DFT results

| Formula | Symmetry | Case | Method | Energy of formation [eV/atom] | expt. |
|---|---|---|---|---|---|
| Ti$_3$Mn$_2$In | P4/mmm, tetragonal | - | r2SCAN | -0.17 | - |
| BaCuP | P6$_3$/mmc, hexagonal | - | r2SCAN | -0.89 | - |
| CoSn | P2$_1$3, cubic | - | r2SCAN | 0.23 | CoSn (P6/mmm): formation enthalpy = -7 kcal/mol (298 K) |
| PbB$_2$Se$_4$ | P2$_1$/c, monoclinic | - | HSE06+D3 | -0.31 | - |
| Zn2Si2As3P | C2 | - | r2SCAN | -0.31 | - |
| FeCo | P4/mmm | no spin | r2SCAN | 0.61 | - |
| ordered In$_{0.75}$Al$_{0.25}$P | I$\bar{4}$2m, tetragonal | - | HSE06 | -0.43 | - |
| LaCoSb3 | Pbcm | - | r2SCAN | -0.63 | - |
| sodalite-type Sr$_4$Al$_6$O$_{12}$Te | - | - | r2SCAN | -3.23 | - |
| strontium metavanadate | Pnma, orthorhombic | - | r2SCAN+U | -2.69 | - |
| epsilon-titanium(II) oxide | - | - | r2SCAN | -2.80 | TiO (phase not stated): formation enthalpy = -2.813 eV/atom (298 K) |
| NbFeB$_3$ | Cmcm, orthorhombic | - | r2SCAN | -0.55 | - |